SCAN+rVV10 predicts that a two-dimensional structure of Ca₂HgI₄ [R-3m] (2-layer slab) has an average electron effective mass of 0.58 mₑ.

optB88-vdW gives a Sn_Ta center (site 1 of 2) in 4Hc-Se₂Ta (1/12 substitution) (remark: doubtful: it includes the strain energy of another functional's geometry) a ΔE_sub of 3.52 eV.

r2SCAN gives a neutral Ga_Cu center in CuGaPd₆ [P4/mmm] (32-atom supercell, elemental reference states) an E_f of -1.45 eV.

vdW-DF2 predicts that a neutral V_W center (site 1 of 3) in Se₃TeW₂ [P-6m2] (periodic cell with 36 atoms) (remark: doubtful) has a total spin moment per cell of 0.178 μ_B and a largest single-site spin moment (m_max) of 0.053 μ_B.

r2SCAN gives a Pt_Co center (site 1 of 2) in B₈Co₃Fe₅ [Cm] (1/6 substitution) (remark: doubtful) a ΔE_sub of 1.03 eV.

HSE06 gives the (10-10) surface of RuZn2Si [P63/mmc] (10.3 Å film) a computed electronic band gap of 0.00 eV.

PET-OMat-S (machine-learned potential) predicts that Ni4In2Sn5Bi [P-42m] has a V/N of 21.0 Å3/atom.

HSE06 predicts that a neutral Yᵢ center in O₁₂UY₆ [R-3] (38-atom supercell, elemental reference states) (remark: doubtful: it includes the strain energy of another functional's geometry) has an E_f of -0.53 eV.